First-principles data

r²SCAN+rVV10//rev-vdW-DF2 run on reaction Ru(acac)2(CO)2(g) + 25/2 O2(g) → Ru(s) + 12 CO2(g) + 7 H2O(g), acac: acetylacetonate (remark: this method missed its lab check, putting depositions too far uphill) finished: electronic energy of reaction = -50.41 eV, reaction free energy at 200 °C with each gas at 1 bar = -53.57 eV, reaction free energy at 300 °C with each gas at 1 bar = -54.26 eV, reaction free energy at 400 °C with each gas at 1 bar = -54.95 eV
r²SCAN+rVV10 run on 1L-WS2 on polar 1L-CuInP2Se6, 2×2/1×1 stacking, polar layer strained to match, polarization pointing toward WS2 on its Cu side (remark: not checked against measurements) finished: valence band maximum of WS2 relative to that of the polar layer = -0.333 eV, WS2 VBM vs. vacuum below the polar layer = -6.263 eV, conduction band discontinuity, Ec(WS2) − Ec(polar layer) = 0.036 eV, WS2 CBM referenced to the vacuum level on the polar-layer side = -4.325 eV
r²SCAN-D4//PBE0-D3(BJ) run on gas-phase reaction Ta3F15 → 3 TaF5 (remark: not checked against measurements) finished: ΔH_diss at 298 K = 198.0 kJ/mol
RPBE on r²SCAN geometries run on added Rh atom in a-Ti38B25N37, atom relaxed after insertion at the largest voids, unweighted mean over sites (remark: the same calculation in r2SCAN missed its lab check; a learned potential made the glass; some hops end in hardly any well; single hops understate the barrier to diffusion) finished: lowest hopping barrier (single jump) = 1.02 eV, saddle-point solution energy of the lowest-barrier hop vs. bulk Rh = 1.27 eV